* In5LiSe8 (F-43m, No. 216): r²SCAN+rVV10 crystallographic density Dx 5.60 g/cm3, decomposition energy (negative if stable) -5 meV per atom, cohesive energy (E_coh) 3.38 eV per atom
* CsPaTeO6 (Imma): DFT-r2SCAN crystallographic density Dx 6.11 g/cm3, decomposition energy (negative if stable) -70 meV per atom, cohesive energy (E_coh) 5.32 eV per atom
* Ac4SbSi2O8F (P21/m): DFT-r2SCAN crystallographic density Dx 7.13 g/cm3, decomposition energy (negative if stable) 34 meV per atom, cohesive energy (E_coh) 6.46 eV per atom
* AlCsLiNaO3 (Cc, No. 9): DFT-r2SCAN crystallographic density Dx 3.74 g/cm3, decomposition energy (negative if stable) 52 meV per atom, cohesive energy (E_coh) 4.48 eV per atom
* Al2Cu2O5Se2Sr3 (I4/mmm, No. 139): DFT-r2SCAN crystallographic density Dx 5.63 g/cm3, decomposition energy (negative if stable) 43 meV per atom, cohesive energy (E_coh) 5.26 eV per atom
* Ag2Ga2S3Se (C2, No. 5): DFT-r2SCAN crystallographic density Dx 4.94 g/cm3, decomposition energy (negative if stable) 3 meV per atom, cohesive energy (E_coh) 3.45 eV per atom
* O48RuTi23 (Cm, No. 8): r²SCAN+U crystallographic density Dx 3.79 g/cm3, decomposition energy (negative if stable) 22 meV per atom
* BaTe4 (P2_1/c, No. 14): DFT-r2SCAN crystallographic density Dx 5.80 g/cm3, decomposition energy (negative if stable) 24 meV per atom, cohesive energy (E_coh) 3.06 eV per atom